Computed values

Cl-terminated Si0.5Ge0.5(100)-(2×1) (one Cl per dimer atom), F atom (bonded to Ge of the surface) of reacted NF3 (split into FN (on Ge and Si), F (on Si) and F (on Ge)), coverage 0.82 per nm² by r2SCAN+rVV10 (remark: one random arrangement of the alloy; other products may be lower) → interatomic distance of the F-Ge bond (adsorbate to substrate) 1.77 Å, height z (z = 0 at the top heavy atom of the adsorbate-free surface) -0.4 Å